Simulation summary

Task: estimate the r²SCAN result for the (100) face of rutile GeO2 [#136] (8.9 Å slab).
Answer: surface energy 1.19 J/m2

Task: estimate the GGA-PBE result for the (010) face of RuTeSe [#31] (6.2 Å slab) (remark: doubtful: it includes the strain energy of another functional's geometry).
Answer: surface energy 0.92 J/m2

Task: estimate the LDA result for the (11-20) face of intermetallic CoNi [#166] (7.3 Å slab) (remark: doubtful: it includes the strain energy of another functional's geometry).
Answer: surface energy 3.30 J/m2

Q: What does BLYP give for the (110) face of cubic InN (10.6 Å slab)?
A: The surface energy is 1.08 J/m2.